DFT results

- PtPd₅ in Cmmm: DFT-r2SCAN lowest optical phonon at the zone centre (negative if imaginary) 113.9 cm⁻¹